First-principles data

We ran harmonic transition-state theory on r2SCAN+rVV10//rev-vdW-DF2 on the reaction CH3CH2OH* → CH3CH2O* + H* on Mo(110) precovered with 1.7 PhEt per nm² (1.75 nm² cell, PhEt: ethylbenzene) (remark: the same calculation in rev-vdW-DF2 missed its lab check on clean surfaces' barriers; the search may have missed a lower arrangement of the layer) and found that its log10 of the forward rate constant in s⁻¹ (200 °C) is 12.6, its log10 of the forward rate constant in s⁻¹ (300 °C) is 12.5, its log10 of the forward rate constant in s⁻¹ (400 °C) is 12.5 and its log10 of the backward rate constant in s⁻¹ (300 °C, per site at unit coverages) is -2.7.

We ran harmonic transition-state theory on rev-vdW-DF2 on the decomposition of surface-bound CH$_3$CHCHC to surface-bound CH$_3$CCHC and hydrogen adatom on Rh(100) (remark: this method missed its lab check on barriers) and found that its log10 of the forward rate constant in s⁻¹ (200 °C) is 6.0, its log10 of the forward rate constant in s⁻¹ (300 °C) is 7.2, its log10 of the forward rate constant in s⁻¹ (400 °C) is 8.0 and its log10 of the backward rate constant in s⁻¹ (300 °C, per site at unit coverages) is 6.9.

When O$_2$(ads) → 2 O(ads) on the Ru(10$\bar{1}$5) surface with a preadsorbed Me-amd coverage of 2.4 nm⁻² (1.69 nm² cell, Me-amd: N,N'-dimethylacetamidinate) is calculated with harmonic transition-state theory on r2SCAN+rVV10//rev-vdW-DF2 (remark: the same calculation in rev-vdW-DF2 missed its lab check on clean surfaces' barriers; an adsorbed state may be short-lived; it may split as it lands), the log10 of the forward rate constant in s⁻¹ (200 °C) is 12.8, the log10 of the forward rate constant in s⁻¹ (300 °C) is 12.8 and the log10 of the forward rate constant in s⁻¹ (400 °C) is 12.9.

We ran harmonic transition-state theory on rev-vdW-DF2 on the reaction HCO* → CO* + H* on Al/Cu-terminated θ-CuAl2(101) (remark: this method missed its lab check on barriers; the surface itself rearranges) and found that its log10 of the forward rate constant in s⁻¹ (200 °C) is 4.6, its log10 of the forward rate constant in s⁻¹ (300 °C) is 6.4 and its log10 of the forward rate constant in s⁻¹ (400 °C) is 7.7.

We ran harmonic transition-state theory on rev-vdW-DF2 on SiBr$_2$I* → SiBr$_2$* + I* on Si-terminated HfSi(210) (b < c < a) (remark: this method missed its lab check on barriers) and found that its log10 of the forward rate constant in s⁻¹ (200 °C) is 12.0, its log10 of the forward rate constant in s⁻¹ (300 °C) is 12.1, its log10 of the forward rate constant in s⁻¹ (400 °C) is 12.2 and its log10 of the backward rate constant in s⁻¹ (300 °C, per site at unit coverages) is 8.9.

When the reaction TiCp2* → Ti(Cp)* + (Cp)* on N/Ti-terminated TiN(100) is calculated with harmonic transition-state theory on optB88-vdW//rev-vdW-DF2 (remark: the same calculation in rev-vdW-DF2 missed its lab check on barriers; the saddle has no imaginary mode on a rigid slab; DFT didn't follow the whole path), the log10 of the forward rate constant in s⁻¹ (200 °C) is 9.0, the log10 of the forward rate constant in s⁻¹ (300 °C) is 9.9, the log10 of the forward rate constant in s⁻¹ (400 °C) is 10.5 and the log10 of the backward rate constant in s⁻¹ (300 °C, per site at unit coverages) is 10.5.

We ran harmonic transition-state theory on rev-vdW-DF2 on the reaction Al(CH3)2Cl* → Al(CH3)2* + Cl* on Al/Ni-terminated NiAl(110) precovered with 3.2 PF3 per nm² (0.94 nm² cell) (remark: this method missed its lab check on clean surfaces' barriers; it may split as it lands; no saddle was found on the path; may be too fast, as any rise to the separated fragments isn't counted) and found that its log10 of the forward rate constant in s⁻¹ (200 °C) is 11.8, its log10 of the forward rate constant in s⁻¹ (300 °C) is 12.1 and its log10 of the forward rate constant in s⁻¹ (400 °C) is 12.3.

When the reaction Ti(CH3CH(CH3)O)3* → Ti(CH3CH(CH3)O)2* + CH3CH(CH3)O* on Si/Ti-terminated Ti5Si3(0001) is calculated with harmonic transition-state theory on r2SCAN+rVV10//rev-vdW-DF2 (remark: the same calculation in rev-vdW-DF2 missed its lab check on barriers; run without spin, with rev-vdW-DF2's change with spin added; the program warned about an electronic state), the log10 of the forward rate constant in s⁻¹ (200 °C) is 6.6, the log10 of the forward rate constant in s⁻¹ (300 °C) is 7.7, the log10 of the forward rate constant in s⁻¹ (400 °C) is 8.5 and the log10 of the backward rate constant in s⁻¹ (300 °C, per site at unit coverages) is 0.8.

We ran harmonic transition-state theory on RPBE//rev-vdW-DF2 on the reaction Mo(N(CH3)2)4* + H* → Mo(N(CH3)2)3* + HN(CH3)2* on Si-terminated hexagonal MoSi2(10-11) (remark: only an estimate, as no saddle converged; further bonds break past the saddle) and found that its log10 of the forward rate constant in s⁻¹ (200 °C, per site at unit coverages) is 5.9, its log10 of the forward rate constant in s⁻¹ (300 °C, per site at unit coverages) is 7.5, its log10 of the forward rate constant in s⁻¹ (400 °C, per site at unit coverages) is 8.7 and its log10 of the backward rate constant in s⁻¹ (300 °C, per site at unit coverages) is -6.3.

We ran harmonic transition-state theory on RPBE//rev-vdW-DF2 on the elementary step Si$_3$H$_8$* → SiH$_3$SiH$_2$SiH$_2$* + H* on CoSi$_2$(111) (Si termination) with 1,4-diisopropyl-1,4-diazabutadiene pre-adsorbed at 0.7 per nm² (1.49 nm² cell, iPr-dad: 1,4-diisopropyl-1,4-diazabutadiene) (remark: the reactant is unbound in this method, so this means little) and found that its log10 of the forward rate constant in s⁻¹ (200 °C) is 6.6, its log10 of the forward rate constant in s⁻¹ (300 °C) is 7.7 and its log10 of the forward rate constant in s⁻¹ (400 °C) is 8.4.

We ran harmonic transition-state theory on rev-vdW-DF2 on the decomposition of surface-bound CH$_3$F to surface-bound CH$_3$ and fluorine adatom on Ir(100) (remark: this method missed its lab check on barriers) and found that its log10 of the forward rate constant in s⁻¹ (200 °C) is -1.9, its log10 of the forward rate constant in s⁻¹ (300 °C) is 0.7, its log10 of the forward rate constant in s⁻¹ (400 °C) is 2.5, its log10 of the backward rate constant in s⁻¹ (300 °C, per site at unit coverages) is -4.9 and its log10 of the reaction probability per collision from the gas (300 °C) is -11.7.

We ran harmonic transition-state theory on optB88-vdW//rev-vdW-DF2 on the reaction Pt(CH3)3(Cp)* → Pt(cyclo[CCHCHCHCH])(CH3)3* + H* on Si-terminated PtSi(011) (axes b < a < c) precovered with 17.7 Pt per nm² (surface cell area 1.58 nm²) (remark: the same calculation in rev-vdW-DF2 missed its lab check on clean surfaces' barriers; an adsorbed state may be short-lived; the surface itself rearranges; may be too fast, as any rise to the separated fragments isn't counted) and found that its log10 of the forward rate constant in s⁻¹ (200 °C) is 4.4, its log10 of the forward rate constant in s⁻¹ (300 °C) is 6.1 and its log10 of the forward rate constant in s⁻¹ (400 °C) is 7.2.

When the elementary step SiH$_2$Cl$_2$* → SiHCl$_2$* + H* on the Ni/Si-terminated NiSi(111) surface precovered by 1.3 iPr-amd nm⁻² (1.54 nm² cell, iPr-amd: N,N'-diisopropylacetamidinate) is calculated with harmonic transition-state theory on r2SCAN+rVV10//rev-vdW-DF2 (remark: the same calculation in rev-vdW-DF2 missed its lab check on clean surfaces' barriers; the saddle is mainly another motion than the bond's breaking), the log10 of the forward rate constant in s⁻¹ (200 °C) is 9.8, the log10 of the forward rate constant in s⁻¹ (300 °C) is 10.1, the log10 of the forward rate constant in s⁻¹ (400 °C) is 10.3, the log10 of the backward rate constant in s⁻¹ (300 °C, per site at unit coverages) is -0.5 and the log10 of the reaction probability per collision from the gas (300 °C, if the layer doesn't block it) is -1.3.

When the Si$_2$H$_6$* + Cl* → SiH$_3$SiH$_2$* + HCl* step on Si-terminated TaSi$_2$(10$\bar{1}$2) bearing a Cl precoverage of 9.2 atoms per nm² (surface cell area 1.53 nm²) is calculated with harmonic transition-state theory on optB88-vdW//rev-vdW-DF2 (remark: the same calculation in rev-vdW-DF2 missed its lab check on clean surfaces' barriers; the surface itself rearranges; the layer rearranges into a lower form than its reference; it may split as it lands; the layer rearranges into a higher form than its reference, and a lower one may exist; an adsorbed state may be short-lived; the layer has a lower arrangement that the search missed; the barrier may be too high, as the path starts above the reactants' lowest state; may include a further rebuilding of the surface; the layer is metastable), the log10 of the forward rate constant in s⁻¹ (200 °C, per site at unit coverages) is -19.4, the log10 of the forward rate constant in s⁻¹ (300 °C, per site at unit coverages) is -14.0 and the log10 of the forward rate constant in s⁻¹ (400 °C, per site at unit coverages) is -10.2.

When the reaction Ta((CH3)3CN)(N(CH3)2)2(NH2)* → Ta((CH3)3CN)(N(CH3)2)2(NH)* + H* on N-terminated ε-TaN(10-11) is calculated with harmonic transition-state theory on optB88-vdW//rev-vdW-DF2 (remark: the same calculation in rev-vdW-DF2 missed its lab check on barriers), the log10 of the forward rate constant in s⁻¹ (200 °C) is 3.0, the log10 of the forward rate constant in s⁻¹ (300 °C) is 4.8, the log10 of the forward rate constant in s⁻¹ (400 °C) is 6.0 and the log10 of the backward rate constant in s⁻¹ (300 °C, per site at unit coverages) is -3.3.

When the reaction TiCp2* → Ti(cyclo[CCHCHCHCH])(Cp)* + H* on Si/Ti-terminated C54-TiSi2(131) (axes a < b < c) is calculated with harmonic transition-state theory on r2SCAN+rVV10//rev-vdW-DF2 (remark: the same calculation in rev-vdW-DF2 missed its lab check on barriers; an adsorbate's ring lies on the surface, and has nearly left its metal), the log10 of the forward rate constant in s⁻¹ (200 °C) is 4.3, the log10 of the forward rate constant in s⁻¹ (300 °C) is 5.8, the log10 of the forward rate constant in s⁻¹ (400 °C) is 6.8 and the log10 of the backward rate constant in s⁻¹ (300 °C, per site at unit coverages) is 5.0.

We ran harmonic transition-state theory on r2SCAN+rVV10//rev-vdW-DF2 on the reaction RuH2(PF3)4* → RuH(PF3)4* + H* on Al/Ru-terminated RuAl(110) (remark: the same calculation in rev-vdW-DF2 missed its lab check on barriers; a pose with a barely broken bond is lower; an earlier saddle may be higher; the slab's lower magnetic state isn't used; further bonds break past the saddle) and found that its log10 of the forward rate constant in s⁻¹ (200 °C) is 13.0, its log10 of the forward rate constant in s⁻¹ (300 °C) is 13.1 and its log10 of the forward rate constant in s⁻¹ (400 °C) is 13.1.

We ran harmonic transition-state theory on rev-vdW-DF2 on the dissociation of adsorbed Co(CH$_2$CHCH$_2$)(CO)$_3$ into adsorbed Co(CH$_2$CHCH)(CO)$_3$ and H on CO-precovered Co/Si-terminated CoSi(100) (3.8 CO/nm²) (surface cell area 1.56 nm²) (remark: this method missed its lab check on clean surfaces' barriers) and found that its log10 of the forward rate constant in s⁻¹ (200 °C) is 1.9, its log10 of the forward rate constant in s⁻¹ (300 °C) is 3.8, its log10 of the forward rate constant in s⁻¹ (400 °C) is 5.1, its log10 of the backward rate constant in s⁻¹ (300 °C, per site at unit coverages) is 0.5 and its log10 of the reaction probability per collision from the gas (300 °C, if the layer doesn't block it) is 0.0.

When the reaction Al(Me-amd)(CH3)2* → Al(Me-amd)(CH3)* + CH3* on Al/Cu-terminated η2-CuAl(001) (axes b < c < a) (Me-amd: N,N'-dimethylacetamidinate) is calculated with harmonic transition-state theory on rev-vdW-DF2 (remark: this method missed its lab check on barriers), the log10 of the forward rate constant in s⁻¹ (200 °C) is 9.1, the log10 of the forward rate constant in s⁻¹ (300 °C) is 9.9, the log10 of the forward rate constant in s⁻¹ (400 °C) is 10.5, the log10 of the backward rate constant in s⁻¹ (300 °C, per site at unit coverages) is 2.6 and the log10 of the reaction probability per collision from the gas (300 °C) is 0.0.

We ran harmonic transition-state theory on optB88-vdW//rev-vdW-DF2 on the reaction Al(C2H5)3* → Al(C2H5)2* + C2H5* on Al-terminated γ-TiAl(110) precovered with 2.9 CH3CH(CH3)O per nm² (surface cell area 1.37 nm²) (remark: the same calculation in rev-vdW-DF2 missed its lab check on clean surfaces' barriers; it may split as it lands; the saddle has no imaginary mode on a rigid slab; may be too fast, as any rise to the separated fragments isn't counted) and found that its log10 of the forward rate constant in s⁻¹ (200 °C) is 9.3, its log10 of the forward rate constant in s⁻¹ (300 °C) is 9.7 and its log10 of the forward rate constant in s⁻¹ (400 °C) is 9.9.

When the Langmuir–Hinshelwood step cyclo[CCHCH$_2$CHCCHCH$_2$CH](a) + O(a) → cyclo[CCCH$_2$CHCCHCH$_2$CH](a) + OH(a) over Pt(111) is calculated with harmonic transition-state theory on rev-vdW-DF2 (remark: this method missed its lab check on barriers), the log10 of the forward rate constant in s⁻¹ (200 °C, per site at unit coverages) is -0.8, the log10 of the forward rate constant in s⁻¹ (300 °C, per site at unit coverages) is 1.7, the log10 of the forward rate constant in s⁻¹ (400 °C, per site at unit coverages) is 3.5 and the log10 of the backward rate constant in s⁻¹ (300 °C, per site at unit coverages) is 3.2.

When the dissociation of adsorbed CH$_3$CH into adsorbed CH$_3$ and CH on the Al-terminated Ni$_2$Al$_3$(10$\bar{1}$1) surface is calculated with harmonic transition-state theory on rev-vdW-DF2 (remark: this method missed its lab check on barriers), the log10 of the forward rate constant in s⁻¹ (200 °C) is -1.9, the log10 of the forward rate constant in s⁻¹ (300 °C) is 0.9, the log10 of the forward rate constant in s⁻¹ (400 °C) is 2.8 and the log10 of the backward rate constant in s⁻¹ (300 °C, per site at unit coverages) is -9.4.

When the formation of SiH$_2$N(C(CH$_3$)(NCH(CH$_3$)$_2$))(CH(CH$_3$)$_2$)* and H* from SiH$_3$N(C(CH$_3$)(NCH(CH$_3$)$_2$))(CH(CH$_3$)$_2$)* on the (111) surface of copper is calculated with harmonic transition-state theory on rev-vdW-DF2 (remark: this method missed its lab check on barriers; a lower, chelated state may have been missed), the log10 of the forward rate constant in s⁻¹ (200 °C) is 13.0, the log10 of the forward rate constant in s⁻¹ (300 °C) is 13.1 and the log10 of the forward rate constant in s⁻¹ (400 °C) is 13.1.

When Mo(CO)5* → Mo(CO)4* + CO* on Si-terminated Mo5Si3(110) is calculated with harmonic transition-state theory on optB88-vdW//rev-vdW-DF2 (remark: the same calculation in rev-vdW-DF2 missed its lab check on barriers; a ligand is bound by another atom than usual), the log10 of the forward rate constant in s⁻¹ (200 °C) is 5.8, the log10 of the forward rate constant in s⁻¹ (300 °C) is 7.1 and the log10 of the forward rate constant in s⁻¹ (400 °C) is 8.0.

We ran harmonic transition-state theory on optB88-vdW//rev-vdW-DF2 on MoOBr$_2$(ads) → MoOBr(ads) + Br(ads) on Mo$_3$Si(110) (Si termination, O precoverage 11.8 nm⁻²) (surface cell area 1.35 nm²) (remark: the same calculation in rev-vdW-DF2 missed its lab check on clean surfaces' barriers; the surface itself rearranges; the layer rearranges into a higher form than its reference, and a lower one may exist; the layer has a lower arrangement that the search missed; the saddle has no imaginary mode on a rigid slab) and found that its log10 of the forward rate constant in s⁻¹ (200 °C) is 11.4, its log10 of the forward rate constant in s⁻¹ (300 °C) is 11.5 and its log10 of the forward rate constant in s⁻¹ (400 °C) is 11.7.

When the reaction Hf(N(CH3)2)2Cp(NH)* → Hf(HN(CH3)2)(N(CH3)2)CpN* on Hf/N-terminated HfN(100) is calculated with harmonic transition-state theory on RPBE//rev-vdW-DF2 (remark: the barrier may be far too high, as the path may not begin at the reactant's lowest pose; further bonds break past the saddle), the log10 of the forward rate constant in s⁻¹ (200 °C) is -5.5, the log10 of the forward rate constant in s⁻¹ (300 °C) is -2.1, the log10 of the forward rate constant in s⁻¹ (400 °C) is 0.3 and the log10 of the backward rate constant in s⁻¹ (300 °C) is 5.3.

When the WSi$_2$(112) surface reaction WOF* → WF* + O* (tetragonal structure, Si-terminated slab, 9.6 at./nm² of preadsorbed O) (surface cell area 1.24 nm²) is calculated with harmonic transition-state theory on RPBE//rev-vdW-DF2 (remark: the surface itself rearranges; the layer rearranges into a higher form than its reference, and a lower one may exist; the layer has a lower arrangement that the search missed; the barrier may be too high, as the path starts above the reactants' lowest state; the saddle has no imaginary mode on a rigid slab; the search may have missed a lower arrangement of the layer; may include a further rebuilding of the surface; the barrier may be too low, as DFT didn't follow the whole path), the log10 of the forward rate constant in s⁻¹ (200 °C) is -8.6, the log10 of the forward rate constant in s⁻¹ (300 °C) is -4.8 and the log10 of the forward rate constant in s⁻¹ (400 °C) is -2.2.